MoWN (space group No. 59) was studied in SevenNet-0 (machine-learned potential), where its V/N equals 12.3 Å³/atom.
La3Zn2Si (space group P4/mmm) was studied in SevenNet-l3i5 (machine-learned potential), where its lowest ω_opt(Γ) (< 0 if imaginary) equals 54.28 cm⁻¹.
AgBiW₂O₈ (space group No. 82) was studied in r2SCAN, where its lowest ω_opt(Γ) (< 0 if imaginary) equals 53.62 cm⁻¹, its mean high-frequency relative permittivity equals 5.007, its mean long-wavelength refractive index equals 2.238 and its birefringence (ne − no) equals -0.076.
TaTiW (space group No. 74) (using the ZrTiW cell parameters) was studied in PBEsol+DMFT, where its largest local d moment surviving at long times in the paramagnet equals 0.124 μ_B, its largest instantaneous d-electron local moment equals 1.600 μ_B and its m*/m_band equals 1.072.
Within PBEsol, Al₅Bi₂AsSe₃ (space group No. 25) is found to have a calculated band-gap energy of 0.32 eV.
Hg₂Cd₃S₄Se (space group No. 160) was studied in mBEEF, where its harmonic mean of the directional hole effective masses equals 0.202 mₑ.
Within r2SCAN-L, LuSi₂TaO₈ (space group No. 82) (using the LaSi₂TaO₈ cell parameters) is found to have a calculated direct gap Eg,dir of 3.550 eV.
In₂Al₃P₅ (space group No. 119) was studied in HSE06, where its calculated direct gap Eg,dir equals 2.370 eV.